{"formula": "Ru/Rh(2 ML)/Cu(111) (single adatom, pseudomorphic film)", "xc": "RPBE", "remark": "not checked against measurements; the adatom is metastable, as it's lower once it enters or rearranges the surface; the adatom is partly embedded, or the surface buckles under it; probably depends on the cell's size; functionals disagree on its spin; the added element's arrangement is assumed", "hopping barrier along the easiest diffusion direction [eV]": 0.112, "activation energy for surface diffusion by hopping, second-lowest-barrier direction [eV]": 0.112}